Computed values

formula	space group	system	method	remark	vertical photoionization energy for electron emission from charge state -1 [eV]
hafnium zirconate (HfZrO₄)	Pc	vacancy–H defect pair (V_{O}–Hᵢ), on the O site with 2 Hf + 2 Zr neighbours at a mean 2.19 Å, net spin 1 μB at charge 0 and 0 μB at charge -1, in a metastable form at charge 0	DFT-r2SCAN	one charge is never the lowest (negative U); such energies were too low in their lab check	1.46